First-principles data

Q: What does HSE12 give for a (11-20)-oriented GaMg surface (space group P-6m2, No. 187) (6.3 Å film) (remark: doubtful)?
A: The mean density of states in a window of roughly ±0.2 eV centred on E$_{F}$ is 0.349 states/eV per atom.